Simulation summary

Ca5Ge2P6 [Pbam, No. 55]; DFT (r2SCAN); B_0 56 GPa
O3SbSr [P21/c, No. 14]; DFT (r2SCAN); B_0 139 GPa
MnO4Ti2 [I41/a, No. 88]; r2SCAN+U; B_0 163 GPa
CoGa2Ir [P4/mmm, No. 123]; DFT (r2SCAN); B_0 212 GPa
Ca2MnNiO6 [P312, No. 149]; r2SCAN+U; B_0 118 GPa
Ba2CaCu3F14 [C2/c, No. 15]; DFT (r2SCAN); B_0 70 GPa
Ti2CoIr2CuGa2 [P-4m2]; DFT (r2SCAN); B_0 202 GPa
Ba3OSi [Pm-3m, No. 221]; r2SCAN+rVV10; B_0 45 GPa
Sc3Pt3CuGe2 [P-62m]; DFT (r2SCAN); B_0 155 GPa
Ba2Ge6Pd [P-3m1, No. 164]; DFT (r2SCAN); B_0 38 GPa
Fe3Rh4Zn [Pmmm, No. 47]; DFT (r2SCAN); B_0 210 GPa
Hf2Sc3Si4 [P41212, No. 92]; DFT (r2SCAN); B_0 119 GPa